Simulation summary

## α-cristobalite SiO$_{2}$(101) surface with 4.9 single silanol groups per nm², C atom (in C12H34N4Zr; bonded to 3 H and N; C-N 1.46 Å; one of 3 alike) of reacted Zr(NEtMe)4 (turned into C12H34N4Zr (with H2 from the slab, on O)), adsorbed at an areal density of 0.61/nm²
HSE06 ΔSCF on r2SCAN+rVV10 geometries results
remark: not checked against measurements; other products may be lower
core-level C 1s binding-energy shift (relative to C bonded to 3 H and N in gaseous Zr(NEtMe)4): 0.36 eV